First-principles data

Crystal  Space group  Case  Theory  Remark  Result
orthorhombic TaSiCSn  Pmm2  -0.8% (001) biaxial strain  GGA-PBEsol  doubtful  energy relative to the unstrained cell 1.458 meV/atom
B2 CoAl  Pm-3m  +2% uniaxial strain along [111]  GGA-PBE  without LO-TO splitting  highest zone-center phonon frequency 331 cm-1
trigonal aluminum gallium nitride (AlGaN2)  P3m1  uniaxially strained by -1.5% along [1-100]  WC  -  hole mass (harmonic mean over directions) 0.581 m_e
trigonal hafnium tantalum oxide (HfTa2O6)  P-3m1  -  MACE-MPA-0 (machine-learned potential)  doubtful: it relaxed to a cell whose proportions differ from the given one's by over 8%  elastic constant C44 133.5 GPa